{"formula": "a-In–Ga–Zn–O with cation ratio In:Ga:Zn = 1:3:2", "case": "O atom (bonded to 2 In and 1 Ga at 1.90 to 2.14 Å), defect-free, melt-quenched sample 2", "xc": "DFT (r2SCAN)", "remark": "such values missed their lab check; a learned potential made the glass", "quadrupole coupling C_Q of ¹⁷O [MHz]": 5.86, "field-gradient asymmetry η": 0.40}
{"formula": "Ga2O3 with an amorphous structure", "case": "O atom (bonded to 3 Ga; 2.33 Å from the defect) at an O vacancy (charge +2; the missing O was bonded to 3 Ga; nearest metals Ga at 2.4 Å, Ga at 2.5 Å, Ga at 2.6 Å, Ga at 3.5 Å and Ga at 3.5 Å)", "xc": "DFT (r2SCAN)", "remark": "such values missed their lab check; a learned potential made the glass; includes a lasting rearrangement of the glass", "quadrupole coupling C_Q of ¹⁷O [MHz]": 3.76, "field-gradient asymmetry η": 0.16}
{"formula": "a-In–Ga–Zn–O with cation ratio In:Ga:Zn = 1:2:1", "case": "O atom (bonded to 2 In and 2 Zn; 3.42 Å from the defect) at an O vacancy holding one H (charge +1; as H on metal; the missing O was bonded to 3 In and 1 Ga; nearest metals In at 1.9 Å, In at 2.5 Å, In at 2.6 Å, Ga at 2.7 Å and Zn at 3.0 Å)", "xc": "HSE06 on r²SCAN geometries", "remark": "such values missed their lab check; a learned potential made the glass; includes a lasting rearrangement of the glass", "quadrupole coupling C_Q of ¹⁷O [MHz]": -1.65}
{"formula": "amorphous InGaZnO4 cooled from the melt at 270 K/ps", "case": "O atom (bonded to 2 In and 1 Zn; to 1 In, 1 Ga and 1 Zn without the defect; 2.19 Å from the defect) at an O vacancy (charge +2; the missing O was bonded to 2 In and 1 Zn; nearest metals Zn at 2.0 Å, In at 2.0 Å, In at 2.6 Å, Ga at 3.1 Å and Ga at 3.2 Å)", "xc": "DFT (r2SCAN)", "remark": "such values missed their lab check; a learned potential made the glass", "quadrupole coupling C_Q of ¹⁷O [MHz]": 5.81, "field-gradient asymmetry η": 0.40}